PET-OMat-S (machine-learned potential) run on MnIr4CuGe2 in P4/mmm (remark: not the ground state) finished: compression modulus = 219 GPa
DFT (PBEsol) run on RuPtCoAl3 in P4mm, No. 99, (001) biaxial strain, ε = +3% finished: calculated bandgap = 0.0 eV
GFN1-xTB (tight binding) run on ordered Sn0.5Ge0.4375Si0.0625 in P3m1, No. 156, (11-20) biaxial strain, ε = +0.5% finished: cell volume per atom = 29 Å^3/atom
r2SCAN+rVV10 run on Ta6W5Ru in Immm, No. 71 finished: electronic DOS in a window of about ±0.4 eV centered on the Fermi energy = 0.527 states/eV per atom